DFT results

Crystal, Case, Method, Remark, Result
an N dangling bond (backed by three Ga) with added F near the interface of SiO2 on the polar faces of Al0.25Ga0.75N, "1.1 Å into the Al0.25Ga0.75N from interface 2, the N face, (000-1), of Al0.25Ga0.75N against SiO2", HSE06, one site in one model, "net spin moment (charge state +1) 1 μB; length of the F atom's shortest bond, to N (charge state +1) 1.434 Å; intrinsic atomic orbital (IAO) charge of the F atom (charge state +1) -0.18 e; largest Hirshfeld spin of one atom, on O (charge state +1) 0.77 μB"
low-cristobalite SiO2(101) (single-silanol coverage: 4.9 nm⁻²), "band of the bend of CH bonded to two C and O (mixed with the umbrella of CH3 bonded to C; 3 modes per cell) at the reacting site after the step O-SiMe3* + [AlMe2(OiPr)]2 → O-Al2Me3(OiPr)2* + SiMe4 (earlier: SiMe3(NMe2) binds at O-H and loses NMe2 as HNMe2), supercell cross-section 1.6 nm²", GGA-PBEsol, "not checked against measurements; the product may have lower forms; rough, from few k-points", "infrared intensity (per cell, summed over both in-plane directions) 6.7 km/mol"